{"formula": "normal C–C bond with one extra F close to the SiO₂/4H-SiC interface on the polar faces (model 4)", "case": "1.1 Å into the 4H-SiC from interface 1, the Si face, (0001), of 4H-SiC against SiO2", "xc": "DFT-r2SCAN", "remark": "one site in one model; the passivant doesn't stay bonded at the defect; the defect moves or rebonds away from this site; not checked against measurements", "fluorine binding energy (> 0 if bound) relative to the interstitial 7.2 Å within 4H-SiC, EF at the VBM of 4H-SiC [eV]": 3.26}